At the DFT-r2SCAN level, Ir2CuAl in P4/mmm, No. 123 shows a density of states within about 0.2 eV of the Fermi level of 0.897 states/eV per atom, a mean Fermi velocity of 3.195 10⁵ m/s, a shear modulus (Hill average) of 110.9 GPa, a Young's modulus (Hill average) of 290.6 GPa, an elastic constant C11 of 435.2 GPa and an elastic constant C12 of 126.9 GPa.

At the revTPSS level, HgBeP in P63/mmc (on the lattice of NaBeP) shows a density of states within about 0.2 eV of the Fermi level of 0.283 states/eV per atom.

At the DFT-r2SCAN level, Pt3Te2 in R32, No. 155 ((11-20) in-plane biaxial strain of +0.75%) shows a density of states within about 0.2 eV of the Fermi level of 0.302 states/eV per atom, an energy relative to the unstrained cell of 1.146 meV/atom and a mean in-plane stress, positive in tension of 1.208 GPa.

According to DFT-HSE06, Pd3Sb in Pm-3m, No. 221 has a density of states within about 0.2 eV of the Fermi level of 0.592 states/eV per atom and a mean Fermi velocity of 5.572 10⁵ m/s.

According to DFT-PBEsol, Mn2Ta5 in I4/mmm has a density of states within about 0.2 eV of the Fermi level of 1.092 states/eV per atom, a spin polarisation near the Fermi level of 20.03 % and a largest spin moment on one atom of 0.418 μB.

According to OFR2, TaWIr6 in P-6m2 has a density of states within about 0.2 eV of the Fermi level of 0.469 states/eV per atom.

According to DFT-HSE06, In2GaS in Cmcm, No. 63 ((010) in-plane biaxial strain of -2%) has a density of states within about 0.2 eV of the Fermi level of 0.281 states/eV per atom and a mean in-plane stress, positive in tension of -2.171 GPa.

At the DFT (LDA) level, La2ZrScGa4 in P4/mmm shows a density of states within about 0.2 eV of the Fermi level of 0.735 states/eV per atom.

At the DFT-PBEsol level, LuCu4 in I4/m, No. 87 shows a density of states within about 0.2 eV of the Fermi level of 0.317 states/eV per atom, a shear modulus (Hill average) of 32.53 GPa, a Young's modulus (Hill average) of 89.34 GPa, an elastic constant C11 of 172.8 GPa, an elastic constant C12 of 91.14 GPa and an elastic constant C13 of 107.1 GPa.

According to mBEEF, Ba2Cd4InSi3 in P-4m2, No. 115 has a density of states within about 0.2 eV of the Fermi level of 0.266 states/eV per atom.

At the DFT-PBEsol level, Sn2Si4GeC in Pm, No. 6 ([001]–[010] shear strain: +3.38%) shows a density of states within about 0.2 eV of the Fermi level of 0.137 states/eV per atom, an energy relative to the unstrained cell of 3.436 meV/atom and a shear stress of 1.574 GPa.

According to rev-vdW-DF2, GeSbTe3 in P21/m, No. 11 (remark: doubtful) has a density of states within about 0.2 eV of the Fermi level of 0.596 states/eV per atom.

At the WC level, LiCuAg3Zn4 in Imm2, No. 44 ((010) in-plane biaxial strain of +1.5%) shows a density of states within about 0.2 eV of the Fermi level of 0.272 states/eV per atom.

According to DFT-r2SCAN, Pd3Sn in Fm-3m, No. 225 (keeping the Li3Sn lattice) has a density of states within about 0.2 eV of the Fermi level of 0.439 states/eV per atom, a mean Fermi velocity of 8.159 10⁵ m/s, an elastic constant C11 of 96.62 GPa, an elastic constant C12 of 111.4 GPa and an elastic constant C44 of 48.47 GPa.

At the DFT-PBEsol level, A15 trivanadium silicide in Pm-3n, No. 223 ([110]–[001] shear strain: +2.25%) shows a density of states within about 0.2 eV of the Fermi level of 1.485 states/eV per atom, an energy relative to the unstrained cell of 1.220 meV/atom and a shear stress of 1.538 GPa.

According to DFT-PBEsol, MnCu4In3 in P3m1, No. 156 (keeping the AgCu4In3 lattice) has a density of states within about 0.2 eV of the Fermi level of 0.417 states/eV per atom, a spin polarisation near the Fermi level of -17.45 % and a largest spin moment on one atom of 3.551 μB.

At the TM level, Rb2In2PbSn in P4mm, No. 99 (remark: doubtful) shows a density of states within about 0.2 eV of the Fermi level of 0.207 states/eV per atom.

At the PBEsol+SOC level, Fe3Ni in P2/m (-1% uniaxial strain along [100]) shows a density of states within about 0.2 eV of the Fermi level of 1.040 states/eV per atom, a largest spin moment on one atom of 2.430 μB and a largest orbital moment on one atom, in size of 0.048 μB.

At the DFT-PBEsol level, Au2CuGa in P4/mmm, No. 123 (keeping the Pt2CuGa lattice) shows a density of states within about 0.2 eV of the Fermi level of 0.290 states/eV per atom and a mean Fermi velocity of 10.69 10⁵ m/s.

According to SCAN+rVV10, Al4Ni3Ag in P-4m2 (+0.8% uniaxial strain along [001]) has a density of states within about 0.2 eV of the Fermi level of 0.326 states/eV per atom.

According to DFT-r2SCAN, NiAgCu2In2 in P3m1, No. 156 has a density of states within about 0.2 eV of the Fermi level of 0.292 states/eV per atom, a shear modulus (Hill average) of 38.93 GPa, a Young's modulus (Hill average) of 105.1 GPa, an elastic constant C11 of 195.2 GPa, an elastic constant C12 of 102.7 GPa and an elastic constant C13 of 62.21 GPa.

According to AM05, MgLa3O in Pm-3m, No. 221 (at a pressure of 2 GPa) has a density of states within about 0.2 eV of the Fermi level of 0.755 states/eV per atom.

At the r2SCAN+rVV10 level, TaMo2W3Al2 in C2 (-1.5% biaxial strain in the (001) plane, other dimensions held) shows a density of states within about 0.2 eV of the Fermi level of 0.281 states/eV per atom.

At the DFT-PBEsol level, BaSiBi2 in Cmcm, No. 63 (remark: doubtful) shows a density of states within about 0.2 eV of the Fermi level of 0.396 states/eV per atom.